{"formula": "tungsten(VI) oxide", "sg": "No. 14", "case": "C substitutional on O, site 4e (2 × W, mean bond length 1.97 Å)", "xc": "r²SCAN", "remark": "a lower state may be missing", "number of unpaired electrons in the +6 charge state": 0.0, "number of unpaired electrons in the +5 charge state": 1, "C site-projected magnetic moment inside the PAW augmentation sphere, defect charge +5 [μB]": 0.00}
{"formula": "gallium arsenide", "case": "K substitutional on Ga", "xc": "r²SCAN", "number of unpaired electrons in the 0 charge state": 0.0, "number of unpaired electrons in the -1 charge state": 1, "number of unpaired electrons in the -2 charge state": 0.0, "K site-projected magnetic moment inside the PAW augmentation sphere, defect charge -1 [μB]": 0.03}
{"formula": "cristobalite-like germanium diselenide", "sg": "No. 122", "case": "interstitial Si atom", "xc": "r²SCAN+rVV10", "remark": "the spin is unsure; a lower state may be missing", "number of unpaired electrons in the +2 charge state": 0.0, "number of unpaired electrons in the +1 charge state": 1, "number of unpaired electrons in the 0 charge state": 0.0, "number of unpaired electrons in the -1 charge state": 1, "number of unpaired electrons in the -2 charge state": 0.0, "Si site-projected magnetic moment inside the PAW augmentation sphere, defect charge +1 [μB]": 0.02}
{"formula": "zinc telluride", "case": "La substitutional on Zn", "xc": "r²SCAN+rVV10", "number of unpaired electrons in the +1 charge state": 0.0, "number of unpaired electrons in the 0 charge state": 1}
{"formula": "ordered Ge0.25Si0.75", "sg": "No. 115", "case": "Co substitutional on Ge, chemically ordered alloy", "xc": "r²SCAN", "number of unpaired electrons in the +1 charge state": 0.0, "number of unpaired electrons in the 0 charge state": 1, "Co site-projected magnetic moment inside the PAW augmentation sphere, defect charge 0 [μB]": 0.78}
{"formula": "ferroelectric orthorhombic hafnia", "case": "interstitial Mo atom", "xc": "r²SCAN", "remark": "the spin is unsure; a lower state may be missing", "number of unpaired electrons in the +6 charge state": 0.0, "number of unpaired electrons in the +5 charge state": 1, "number of unpaired electrons in the +4 charge state": 2, "number of unpaired electrons in the +3 charge state": 3, "number of unpaired electrons in the +2 charge state": 0.0, "number of unpaired electrons in the +1 charge state": 1}
{"formula": "c-indium(III) oxide", "case": "interstitial Ru atom", "xc": "r²SCAN", "remark": "the spin is unsure; a lower state may be missing", "number of unpaired electrons in the +5 charge state": 3, "number of unpaired electrons in the +4 charge state": 2, "number of unpaired electrons in the +3 charge state": 1, "number of unpaired electrons in the +2 charge state": 0.0, "Ru site-projected magnetic moment inside the PAW augmentation sphere, defect charge +5 [μB]": 1.94, "Ru site-projected magnetic moment inside the PAW augmentation sphere, defect charge +4 [μB]": 1.48}
{"formula": "zinc-blende boron phosphide", "sg": "No. 216", "case": "interstitial Ru atom", "xc": "r²SCAN", "remark": "the spin is unsure; a lower state may be missing", "number of unpaired electrons in the +2 charge state": 0.0, "number of unpaired electrons in the +1 charge state": 1, "number of unpaired electrons in the 0 charge state": 2, "number of unpaired electrons in the -1 charge state": 1, "Ru site-projected magnetic moment inside the PAW augmentation sphere, defect charge +1 [μB]": 0.45, "Ru site-projected magnetic moment inside the PAW augmentation sphere, defect charge 0 [μB]": 0.79}
{"formula": "2H-WSe2", "sg": "P63/mmc", "case": "P on W's site", "xc": "r²SCAN+rVV10", "number of unpaired electrons in the 0 charge state": 1, "number of unpaired electrons in the -1 charge state": 0.0, "P site-projected magnetic moment inside the PAW augmentation sphere, defect charge 0 [μB]": 0.01}
{"formula": "alpha-calcium fluoride", "case": "Sb substitutional on Ca", "xc": "r²SCAN", "remark": "a lower state may be missing", "number of unpaired electrons in the -4 charge state": 1, "number of unpaired electrons in the -5 charge state": 0.0}
{"formula": "cassiterite (tin dioxide)", "case": "Ga substitutional on Sn", "xc": "r²SCAN", "number of unpaired electrons in the +1 charge state": 0.0, "number of unpaired electrons in the 0 charge state": 1, "number of unpaired electrons in the -1 charge state": 0.0}
{"formula": "zinc-blende GaSb", "sg": "F-43m", "case": "C on Ga's site", "xc": "r²SCAN+rVV10", "number of unpaired electrons in the -1 charge state": 0.0}
{"formula": "ordered AlSb0.5As0.5", "sg": "No. 115", "case": "interstitial Mg atom, chemically ordered alloy", "xc": "r²SCAN+rVV10", "remark": "a lower state may be missing", "number of unpaired electrons in the +2 charge state": 0.0, "number of unpaired electrons in the +1 charge state": 1, "Mg site-projected magnetic moment inside the PAW augmentation sphere, defect charge +1 [μB]": 0.05}
{"formula": "GaAl7N8", "sg": "Cm", "case": "interstitial O, an ordered alloy", "xc": "r²SCAN", "remark": "the spin is unsure; a lower state may be missing", "number of unpaired electrons in the +1 charge state": 1, "number of unpaired electrons in the 0 charge state": 0.0, "number of unpaired electrons in the -2 charge state": 0.0, "O site-projected magnetic moment inside the PAW augmentation sphere, defect charge +1 [μB]": 0.09}
{"formula": "anatase titanium dioxide", "sg": "No. 141", "case": "interstitial W atom", "xc": "r²SCAN", "remark": "the spin is unsure; a lower state may be missing", "number of unpaired electrons in the +6 charge state": 0.0, "number of unpaired electrons in the +5 charge state": 1, "number of unpaired electrons in the +4 charge state": 0.0, "number of unpaired electrons in the +2 charge state": 0.0, "W site-projected magnetic moment inside the PAW augmentation sphere, defect charge +5 [μB]": 0.55}
{"formula": "beta-Si3N4", "sg": "P63/m", "case": "interstitial Ti", "xc": "r²SCAN", "remark": "the spin is unsure; a lower state may be missing", "number of unpaired electrons in the +3 charge state": 1, "number of unpaired electrons in the +2 charge state": 2, "number of unpaired electrons in the +1 charge state": 3, "number of unpaired electrons in the 0 charge state": 2, "number of unpaired electrons in the -1 charge state": 1, "Ti site-projected magnetic moment inside the PAW augmentation sphere, defect charge +3 [μB]": 0.95}
{"formula": "ordered Sc0.125Al0.875N", "sg": "No. 8", "case": "interstitial Fe atom, chemically ordered alloy", "xc": "r²SCAN", "remark": "a lower state may be missing", "number of unpaired electrons in the +3 charge state": 1, "number of unpaired electrons in the +2 charge state": 0.0, "number of unpaired electrons in the +1 charge state": 3, "number of unpaired electrons in the 0 charge state": 2, "number of unpaired electrons in the -1 charge state": 1, "Fe site-projected magnetic moment inside the PAW augmentation sphere, defect charge +3 [μB]": 0.97}
{"formula": "zinc-blende ZnSe", "sg": "F-43m", "case": "Sn on Se's site", "xc": "r²SCAN", "remark": "the spin is unsure", "number of unpaired electrons in the +4 charge state": 0.0, "number of unpaired electrons in the -1 charge state": 1, "number of unpaired electrons in the -2 charge state": 0.0}
{"formula": "Si2CN4", "sg": "Aea2", "case": "B on Si's site", "xc": "r²SCAN", "number of unpaired electrons in the 0 charge state": 1, "number of unpaired electrons in the -1 charge state": 0.0}
{"formula": "CuAu-ordered Ga0.5Al0.5As", "case": "Pt substitutional on Ga, chemically ordered alloy", "xc": "r²SCAN", "remark": "the spin is unsure", "number of unpaired electrons in the +2 charge state": 1, "number of unpaired electrons in the -2 charge state": 1, "Pt site-projected magnetic moment inside the PAW augmentation sphere, defect charge +2 [μB]": 0.26, "Pt site-projected magnetic moment inside the PAW augmentation sphere, defect charge -2 [μB]": 0.36}
{"formula": "HfZrO4", "sg": "P21", "case": "interstitial Mg, an ordered alloy", "xc": "r²SCAN", "remark": "a lower state may be missing", "number of unpaired electrons in the +2 charge state": 0.0, "number of unpaired electrons in the +1 charge state": 1, "number of unpaired electrons in the 0 charge state": 0.0}
{"formula": "ordered In0.75Al0.25As", "sg": "No. 215", "case": "Cu substitutional on Al, chemically ordered alloy", "xc": "r²SCAN+rVV10", "remark": "the spin is unsure", "number of unpaired electrons in the -1 charge state": 1, "number of unpaired electrons in the -2 charge state": 0.0, "Cu site-projected magnetic moment inside the PAW augmentation sphere, defect charge -1 [μB]": 0.22}
{"formula": "alpha-aluminium fluoride", "case": "As substitutional on F", "xc": "r²SCAN", "number of unpaired electrons in the +4 charge state": 0.0, "number of unpaired electrons in the +3 charge state": 1, "number of unpaired electrons in the +2 charge state": 0.0, "number of unpaired electrons in the +1 charge state": 1, "number of unpaired electrons in the 0 charge state": 0.0, "number of unpaired electrons in the -1 charge state": 1}
{"formula": "cubic diamond (carbon)", "case": "interstitial Ag atom", "xc": "r²SCAN", "remark": "the spin is unsure; a lower state may be missing", "number of unpaired electrons in the +1 charge state": 0.0, "number of unpaired electrons in the 0 charge state": 1, "number of unpaired electrons in the -1 charge state": 0.0, "Ag site-projected magnetic moment inside the PAW augmentation sphere, defect charge 0 [μB]": 0.07}